Formula & Case & Functional & dNN(B–O) at q = +3 [Å] & B dopant offset from the lattice site at q = +3 [Å] & dNN(B–O) at q = +2 [Å] & B dopant offset from the lattice site at q = +2 [Å] & dNN(B–O) at q = +1 [Å] & B dopant offset from the lattice site at q = +1 [Å] \\
\hline
zircon-type ZrSiO4 & B incorporated on the Zr sublattice (B_Zr) & DD-RSH-CAM & 1.37 & 1.48 & 1.36 & 1.51 & 1.37 & 1.48 \\